Calculated properties

r2SCAN gives W8Ge (space group R-3) a volume of 15.7 Å³/atom.
r2SCAN+rVV10 predicts that the cubic ZrC (100)/rhombohedral GeTe (11-20) interface (remark: this method failed a lab check: work of separation) has a work of separation of 1.23 J/m².
r2SCAN+rVV10 with HSE06 band edges gives cubic InAs (110) on a SnSe (100) [Pnma] substrate a valence offset (film less substrate) of 0.322 eV and a conduction offset (film less substrate) of -0.370 eV.
r2SCAN+rVV10 predicts that the cubic KZnF3 (100)/cubic CaF2 (110) interface, lattice match 2 has a work of separation of 0.793 J/m², a shortest distance across of 2.04 Å and an interface dipole of 0.995 eV.
r2SCAN+rVV10 with HSE06 band edges predicts that cubic LiCl (100) on a layered antiperovskite Na4OI2 (001) substrate has a valence offset (film less substrate) of -2.71 eV and a conduction offset (film less substrate) of 1.46 eV.
r2SCAN+rVV10 with HSE06 band edges predicts that cubic Na2S (111) on an antifluorite Be2C (111) substrate has a valence offset (film less substrate) of -2.11 eV and a conduction offset (film less substrate) of -0.435 eV.
r2SCAN+rVV10 predicts that the cubic NaF (100)/SiO2 (001) [P4_32_12] interface has a shortest distance across of 1.61 Å and an interface dipole of -1.41 eV.
r2SCAN+rVV10 gives the face-centered cubic Ag (100)/cubic ZnGa2O4 (100) interface (remark: this method failed a lab check: work of separation) a work of separation of 1.19 J/m².